Computed values

compound	space group	case	theory	ionization energy [eV]
Li₂HCl	R3̄m	(112̄0) slab, 15.0 Å film	HSE06@PBE	6.24
LiAgF₂	Pmn2₁	(100) slab, 9.4 Å film	DFT-PBE	5.99